Calculated properties

C$_2$SiTi (space group P3m1, no. 156)
functional: r2SCAN
direction-averaged hole mass m$_h$ (harmonic mean): 0.392 m_0

Mo$_3$S$_4$Te$_4$W (space group Pm, no. 6)
functional: rev-vdW-DF2
direction-averaged hole mass m$_h$ (harmonic mean): 1.288 m_0

alpha-quartz silica (space group P3$_2$21, no. 154), at 8 GPa
functional: PBEsol
remark: doubtful
direction-averaged hole mass m$_h$ (harmonic mean): 4.362 m_0

2H-SnS2 (space group P-3m1), +0.8% biaxial strain in the (0001) plane
functional: GLLB-SC
direction-averaged hole mass m$_h$ (harmonic mean): 0.556 m_0

titanium tin oxide Ti$_3$SnO$_8$ (space group R$\bar{3}$, no. 148)
functional: TPSS
direction-averaged hole mass m$_h$ (harmonic mean): 0.756 m_0

ordered InSe$_{0.75}$S$_{0.25}$ (space group P3m1, no. 156)
functional: PBE+D3(BJ)
direction-averaged hole mass m$_h$ (harmonic mean): 0.132 m_0
isotropic shear modulus μ (Hill approximation): 15.06 GPa
aggregate Young's modulus Y (VRH): 38.26 GPa
elastic constant C$_{11}$: 64.94 GPa
elastic constant C$_{12}$: 22.80 GPa

In2SeS, sheet, +0.5% biaxial strain in its plane
functional: r2SCAN
direction-averaged hole mass m$_h$ (harmonic mean): 3.219 m_0

β-germanium nitride
functional: PBEsol
direction-averaged hole mass m$_h$ (harmonic mean): 6.668 m_0

Al$_2$As$_2$In$_3$P$_3$ (space group Cm, no. 8), -0.75% isotropic strain within the (001) plane
functional: PBEsol
remark: doubtful
direction-averaged hole mass m$_h$ (harmonic mean): 0.183 m_0

ordered Ge$_{0.5}$Si$_{0.5}$O$_2$ (space group C2/m, no. 12)
functional: PBEsol
direction-averaged hole mass m$_h$ (harmonic mean): 1.261 m_0

indium(III) sulfide (In$_2$S$_3$), two-dimensional (2D) nanosheet
functional: LDA
direction-averaged hole mass m$_h$ (harmonic mean): 0.507 m_0

Y2SrTiO6 (space group R32)
functional: PBEsol
remark: doubtful
direction-averaged hole mass m$_h$ (harmonic mean): 2.072 m_0

scandium tantalate (ScTaO$_4$) (space group P$\bar{4}$m2, no. 115)
functional: r2SCAN
direction-averaged hole mass m$_h$ (harmonic mean): 1.152 m_0

CsCl-type RbBr (space group Pm-3m), +2.25% uniaxial strain along [110]
functional: PW91
remark: doubtful
direction-averaged hole mass m$_h$ (harmonic mean): 1.141 m_0

lead metastannate (PbSnO$_3$) (space group Pm$\bar{3}$m, no. 221), at 5 GPa
functional: r2SCAN
remark: doubtful
direction-averaged hole mass m$_h$ (harmonic mean): 1.370 m_0

WMo3Se8 (space group Pmm2), +1.5% biaxial strain in the (010) plane, other dimensions held
functional: optB88-vdW
direction-averaged hole mass m$_h$ (harmonic mean): 0.912 m_0
elastic strain energy: 6.185 meV atom⁻¹
half-trace of the in-plane stress tensor (compression negative): 2.988 GPa

ordered W$_{0.5}$Mo$_{0.5}$Te$_2$, two-dimensional (2D) nanosheet, +6% uniaxial strain along the shortest lattice vector, other dimensions fixed
functional: GLLB-SC
direction-averaged hole mass m$_h$ (harmonic mean): 0.447 m_0

MoSSe (space group P6$_3$mc, no. 186), +1.6% strain applied along the [1$\bar{1}$00] axis
functional: GFN1-xTB (tight binding)
remark: doubtful: it relaxed to a cell whose proportions differ from the given one's by over 8%
direction-averaged hole mass m$_h$ (harmonic mean): 1.296 m_0
elastic strain energy: 1.860 meV atom⁻¹
longitudinal stress in uniaxial tension (+) or compression (−): 1.927 GPa

YScGaN3 (space group Imm2)
functional: WC
direction-averaged hole mass m$_h$ (harmonic mean): 0.572 m_0

scandium aluminum indium nitride Sc$_2$AlIn$_3$N$_6$ (space group C2/m, no. 12), strained +2.25% in shear between [100] and [010]
functional: r2SCAN
direction-averaged hole mass m$_h$ (harmonic mean): 0.510 m_0
elastic strain energy: 2.541 meV atom⁻¹
shear stress τ: 3.123 GPa

KNaH2Se2 (space group Pm)
functional: PBE
direction-averaged hole mass m$_h$ (harmonic mean): 0.782 m_0

GeHfO$_4$ (space group P2$_1$/m, no. 11), +3% uniaxial deformation along [100], cell otherwise fixed
functional: PBEsol
remark: doubtful
direction-averaged hole mass m$_h$ (harmonic mean): 3.211 m_0

YNbO4 (space group I41md)
functional: MS2
direction-averaged hole mass m$_h$ (harmonic mean): 2.012 m_0

ordered GaSe$_{0.5}$S$_{0.5}$ (space group P6$_3$mc, no. 186)
functional: r2SCAN+D4
direction-averaged hole mass m$_h$ (harmonic mean): 0.414 m_0

PbHgS2 (space group R3m)
functional: PBE+D3
direction-averaged hole mass m$_h$ (harmonic mean): 0.484 m_0

PbZrTa2Se8 (space group Cm)
functional: PBE
remark: doubtful: the gap is so narrow that the bands may be inverted
direction-averaged hole mass m$_h$ (harmonic mean): 1.545 m_0

Ga3Al2P2Sb3 (space group Imm2)
functional: PBE+D3
direction-averaged hole mass m$_h$ (harmonic mean): 0.115 m_0
isotropic shear modulus μ (Hill approximation): 36.50 GPa
aggregate Young's modulus Y (VRH): 90.69 GPa
Hill-averaged Poisson ratio: 0.242
calculated Vickers hardness (empirical relation): 5.512 GPa

AlScO3 (space group P3m1)
functional: PBE+D3(BJ)
remark: doubtful
direction-averaged hole mass m$_h$ (harmonic mean): 4.410 m_0

magnesium zinc oxide Mg$_2$ZnO$_3$ (space group P$\bar{3}$m1, no. 164), +3% strain applied along the [0001] axis
functional: LDA
direction-averaged hole mass m$_h$ (harmonic mean): 1.049 m_0

AsB$_3$P$_2$ (space group I$\bar{4}$m2, no. 119), +1% uniaxial deformation along [100], cell otherwise fixed
functional: LDA
direction-averaged hole mass m$_h$ (harmonic mean): 0.267 m_0
elastic strain energy: 1.379 meV atom⁻¹
longitudinal stress in uniaxial tension (+) or compression (−): 3.766 GPa

ordered Ge$_{0.1}$Si$_{0.9}$ (space group R3m, no. 160), (0001) biaxial strain, ε$_∥$ = +3%, ε$_⊥$ = 0
functional: LDA
direction-averaged hole mass m$_h$ (harmonic mean): 0.204 m_0
half-trace of the in-plane stress tensor (compression negative): 6.233 GPa

MgCdZn2O4 (space group Pm), -1.6% biaxial strain in the (001) plane
functional: PBE
direction-averaged hole mass m$_h$ (harmonic mean): 0.524 m_0
elastic strain energy: 3.260 meV atom⁻¹
half-trace of the in-plane stress tensor (compression negative): -2.368 GPa